First-principles data

r2SCAN meta-GGA run on Nb₄C₂AsP [P6̄m2] finished: unscreened Drude plasma energy = 5.03 eV, lowest bare plasma energy over all polarisations = 4.91 eV, energy of the lowest-lying plasmon = 21.78 eV, plasmonic quality factor −ε_1/ε_2 at 633 nm = 0.01, solar absorptivity of the opaque material = 43 %, daylight transmission at 10 nm thickness = 24 %
r2SCAN meta-GGA run on Zr₂Cu [C2/m] (remark: metallic, and in good metals electrons carry most of the heat) finished: B/G ratio = 3.50, longitudinal wave velocity = 4.65 km s⁻¹, S-wave velocity V_S = 2.11 km s⁻¹, average sound velocity = 2.38 km s⁻¹, T_D = 264 K, minimum lattice contribution to the thermal conductivity = 0.68 W/(m·K)
r2SCAN meta-GGA run on Ca2RuAgN [P4/mmm] finished: Ca 3d contribution to N(E_F) in states per eV per Ca atom = 0.29, Ru 4d contribution to N(E_F) in states per eV per Ru atom = 0.65, Ag 4d contribution to N(E_F) in states per eV per Ag atom = 0.029, N 2p contribution to N(E_F) in states per eV per N atom = 0.18
r²SCAN+rVV10 run on C8H10N4NiO6S2 [P-1] finished: mean atoms-in-molecules (AIM) charge on Ni = 1.28 e, mean atoms-in-molecules (AIM) charge on C = 0.84 e, mean atoms-in-molecules (AIM) charge on O = -1.26 e, mean atoms-in-molecules (AIM) charge on N = -1.36 e, mean atoms-in-molecules (AIM) charge on H = 0.50 e, mean atoms-in-molecules (AIM) charge on S = 0.01 e
r2SCAN meta-GGA run on SrCaAgZn [Amm2] finished: unscreened Drude plasma energy = 4.25 eV, lowest bare plasma energy over all polarisations = 3.43 eV, energy of the lowest-lying plasmon = 9.24 eV, plasmonic quality factor −ε_1/ε_2 at 633 nm = 1.0, solar absorptivity of the opaque material = 28 %, daylight transmission at 10 nm thickness = 47 %
r²SCAN+rVV10 run on CdSnSbAs [R3m] finished: mean Cd Bader volume = 24.2 Å³, mean Sn Bader volume = 28.6 Å³, mean Sb Bader volume = 39.6 Å³, mean As Bader volume = 32.1 Å³
r2SCAN meta-GGA run on ScPd₆Au₅ [Immm] finished: C_abs/V of a small sphere in water (400–700 nm) = 15 μm²/μm³, C_abs/V of a small sphere in water (700–1350 nm) = 5.3 μm²/μm³
r2SCAN meta-GGA run on Y2Pd3AuSi4 [P-4m2] finished: closest Si–Si contact distance = 2.31 Å, first-neighbor distance r(Pd–Si) = 2.45 Å, first-neighbor distance r(Au–Si) = 2.50 Å, first-neighbor distance r(Y–Si) = 3.15 Å
r2SCAN meta-GGA run on PuRh2Si2 [I4/mmm] finished: plasma frequency = 1.81 eV, root-mean-square Fermi velocity = 1.94 ×10⁵ m/s, λ × ρ_0 = 33.3 ×10⁻¹⁶ Ω m², minimum plasma frequency = 1.77 eV, maximum plasma energy ħω_p = 1.88 eV, ρλ along the most favorable axis = 31.5 ×10⁻¹⁶ Ω m²
r²SCAN+U+rVV10 run on Cs₂BaMnBr₆ [Fm3̄m] finished: effective mass of electrons = 3.10 m_e
r2SCAN meta-GGA run on TmV₆Sn₆ [P6/mmm] finished: principal EFG component V_zz at the V site = -6.05 ×10²¹ V/m², electric field gradient asymmetry η at the vanadium nucleus = 0.94, magnitude of e²qQ/h at the V site = 7.60 MHz, V NQR frequency ν_NQR (highest line) = 1.47 MHz
r2SCAN meta-GGA run on Ca₂Zn₂Ga₃ [C2/m] finished: magnitude of e²qQ/h at the Zn site = 8.90 MHz, Zn NQR frequency ν_NQR (highest line) = 2.38 MHz